DFT results

Crystal & Symmetry & System & Method & Remark & Result \\
\hline
tetragonal Mo2 Ta1 Ti1 & #123 & Sc$_\text{Ta}$ defect, 1 in 8 & DFT-r2SCAN & - & lattice constant a 4.517 Å; lattice constant c 3.192 Å; mean distance from the doped site to its 8 nearest neighbours 2.814 Å; change in volume per atom 0.531 % \\
triclinic Cd4 Mg1 O8 Zn3 & #1 & - & WC & doubtful: it includes the strain energy of another functional's geometry & formation energy -1.35 eV/atom \\
cubic pyrochlore Ca$_2$Ta$_2$O$_7$ & - & Sb$_\text{Ca}$ defect, 1 in 8 & optB88-vdW & - & net spin moment of the cell 0.984 μB; largest spin moment on one atom 0.134 μB \\
fcc Ni & - & neutral Ni$_\text{i}$ defect, 27-atom cell, from the pure elements & PET-OMat-S (machine-learned potential) & - & formation energy 5.66 eV \\